First-principles data

TaRu3Si2 (P4/mmm)
functional: r2SCAN
DOS within ~0.2 eV of EF: 0.501 states/eV per atom

TiNb2 (I4/mmm)
functional: HSE06
DOS within ~0.2 eV of EF: 1.466 states/eV per atom
mean Fermi speed: 3.807 10⁵ m/s